DFT results

[DD-r2SCAN] cubic C in Fd-3m, no. 227, Al-S pair (Al_C–S_C), in its lowest form at each charge: relaxation volume (charge state -1, electron reservoir at the VBM) = 18.9 Å^3, V_rel (q = -1, EF = CBM) = 18.1 Å^3, (dE_f/dε_∥)_min over orientations, (001) biaxial strain, tension positive, q = -1, EF = E_VBM = -1272 meV/%, biaxial strain coefficient of the defect formation energy ((001) plane, tensile positive), highest value over all orientations, charge state -1, Fermi energy at the valence-band edge = -850 meV/%, strain sensitivity of the defect formation energy under [110] uniaxial tensile stress, signed minimum over orientations (q = -1, Fermi level at VBM) = -933 meV/%, maximum strain derivative of the defect formation energy over orientations, uniaxial tension along [110], charge state -1, Fermi level at the VBM = -326 meV/%
[RPBE//r2SCAN+rVV10] otherwise H-covered InN(0001), reaction H2(g) + Cl* → H* + HCl(g) (exchange with a surface group; the molecule's H atom bonds to the surface group's Cl atom, and the rest of the molecule stays on the surface) at a surface In atom, H on three top atoms in four, a neighbouring In bears H, 1.30 nm² cell (remark: not checked against measurements; no saddle was found): activation energy with respect to the adsorbed reactant = 1.11 eV
[r2SCAN molecular dynamics] hydroxylated monoclinic HfO2(-111), with 2.3 terminal OH, 2.3 bridging OH and 2.3 H2O per nm², one impact of a neutral 50 eV Ar atom, incident along the normal, on a line that passes 1.16 Å from H 0.2 Å above the top and 1.18 Å from O 0.3 Å below the top, slab at 0 K, depths below the host's highest atom, negative above it (remark: the total energy wasn't well conserved; one trajectory, not a mean): projectile kinetic energy Ek at time 0.8 fs = 50.02 eV, projectile kinetic energy Ek at time 5 fs = 49.91 eV, projectile kinetic energy Ek at time 9.2 fs = 48.87 eV, projectile kinetic energy Ek at time 13.4 fs = 44.26 eV, projectile kinetic energy Ek at time 17.8 fs = 37.08 eV, projectile kinetic energy Ek at time 22.7 fs = 34.27 eV
[r2SCAN-D4//ωB97X-D3(BJ)] exchange reaction Sn(CH₃)₄(g) + Si₂H₆(g) → SnH(CH₃)₃(g) + CH₃SiH₂SiH₃(g) (remark: not checked against measurements): enthalpy change from reactants to products at 298 K = -15.9 kJ/mol
[RPBE on r2SCAN geometries] hexagonal Re in P6₃/mmc, no. 194, Zr diffusion via vacancies, on Re's site, paired with a vacancy of Re (remark: not checked against measurements): Em in the (001) plane = 1.70 eV, upper limit on the migration energy for diffusion in all three dimensions = 1.75 eV, maximum saddle-point energy of the dopant-moving jumps, with the lowest dopant–vacancy pair as zero = 1.70 eV, impurity–vacancy binding energy (positive if attractive) = 0.68 eV
[PBEsol on rescaled r2SCAN geometries] cubic OsAl intermetallic in Pm-3m, no. 221, free-standing [110] nanowire (d = 0.8 nm), 16 atoms per repeat, as Al8Os8, 300 K, current along the wire (remark: not checked against measurements; partly reconstructed from the ideal cut; functionals differ widely on its moments; its moments gain little, and may vanish with more k-points): conductance in the ballistic limit = 5.28 G₀, ballistic conductance per unit cross-sectional area = 0.806 ×10¹⁵ S/m², ballistic conductance per area normalized to the bulk value = 0.588, ratio of electrical conductivity to that of the bulk for a common constant relaxation time = 0.281
[r2SCAN+rVV10] Pt(MeCp)Me3 adsorbed on bare Cu2O(111), coverage 0.81 per nm², intact (remark: partly dissociated, with a bond stretched by over 18%): surface deformation energy = 0.69 eV, E_def(adsorbate) = 2.39 eV, interaction energy of adsorbate and substrate frozen in their adsorbed geometries = -4.75 eV, nonlocal dispersion component of E_ads = -0.80 eV
[r2SCAN+rVV10 on rescaled rev-vdW-DF2 geometries] chlorine out-diffusion at the Si-terminated C49-TiSi₂(021) surface, axes a < c < b, 1.2 Cl atoms/nm², from its most stable site up to 2.37 Å deep to that on the surface (remark: not checked against measurements; the real surface would probably be partly covered by its own adatoms; metastable, as a structure with a displaced host atom lies over 1 eV lower; the saddle leads to a state with a displaced host atom; not the effective barrier, as the route passes a lower minimum that would trap the atom): ETS − EIS without zero-point energy = -0.02 eV